Computed values

Crystal	Space group	Case	Method	Lowest optical phonon at the zone centre (negative if imaginary) [cm⁻¹]
AsI3	R-3	-	SevenNet-0+D3(BJ) (machine-learned potential)	33.92
N2SiZn	P-6m2	-	PET-OMAD-S (machine-learned potential)	-395.9
ordered Zr0.5Ti0.5O2	I-4m2	ε_biax = -2% in the (001) plane	MACE-MPA-0+D3(BJ) (machine-learned potential)	-68.66
1T-Se2Ti	-	ε_biax = -1% in the (0001) plane	DFT (LDA)	143.1
Cl2Co	-	2D slab, +3.6% equibiaxial in-plane strain	DFT-PBE	145.5
F2InN2Ta	P-4m2	-	SevenNet-0 (machine-learned potential)	-69.22
NbAs	I41md	+3.6% uniaxial strain along [001]	SevenNet-l3i5 (machine-learned potential)	125.3
cubic perovskite F3KMg	Pm-3m	ε_biax = -0.5% in the (110) plane	SevenNet-l3i5+D3(BJ) (machine-learned potential)	150.1
Ti2CN	P4/mmm	at 8 GPa	GFN1-xTB (tight binding)	234.8
AlO6Sc2Y	R32	-	SevenNet-l3i5+D3(BJ) (machine-learned potential)	-212.8
TiRuIrAl	P4mm	+2.4% biaxial strain in the (110) plane	MACE-MPA-0 (machine-learned potential)	111.1
A7 Sb	-	under 1 GPa pressure	SevenNet-l3i5 (machine-learned potential)	94.45